First-principles data

Q: What does rev-vdW-DF2 give for an interstitial S atom beneath the Pt(111) surface (2.1 S atoms/nm², lowest-energy site 2.15–4.3 Å below the surface) (remark: in this small cell a structure with slid planes lies lower)?
A: The vertical position of S above the clean surface's outermost atoms is -3.19 angstrom, the shortest S–Pt distance is 2.23 angstrom and the Bader charge on S is 0.10 e.